Calculated properties

1. YPtAg [No. 2]: DFT (r2SCAN) formation energy -0.81 eV/atom
2. Y2(SO4)3 (yttrium sulfate) [No. 15]: DFT (r2SCAN) formation energy -2.32 eV/atom; vs expt.: Y2(SO4)3 (phase not stated): formation enthalpy -3952 kJ/mol, or -2.409 eV/atom (298 K)
3. LaScMg2Ag4 [No. 166]: DFT (r2SCAN) formation energy -0.25 eV/atom
4. NiSO4 (nickel sulfate) [No. 62]: r2SCAN+U formation energy -1.51 eV/atom; vs expt.: NiSO4 (orthorhombic, Cmcm): formation enthalpy -873.2 kJ/mol (298 K)